Computed values

Calculations on ordered Ga₀.₅Al₀.₅P₀.₂₅As₀.₇₅ (R3m) (at the lattice parameters of In₂Al₂PAs₃) with DFT (PBEsol) yield a min. optical phonon freq. at Γ (imag. as negative) of 56.28 cm-1. Calculations on Mg₂LaNbO₆ (I4/m) with DFT (PBEsol) yield an electron band mass of 0.33 m0.